Computed values

1. reaction Ru(EtCp)2* → Ru(cyclo[C(CH2CH3)CCHCHCH])(EtCp)* + H* on Ru(10-15) precovered with 1.2 (EtCp) per nm², surface cell area 1.69 nm²: harmonic transition-state theory on r2SCAN+rVV10//rev-vdW-DF2 (remark: the same calculation in rev-vdW-DF2 missed its lab check on clean surfaces' barriers; may be too fast, as any rise to the separated fragments isn't counted) log10 of the reaction probability per collision from the gas (300 °C, if the layer doesn't block it) 0.0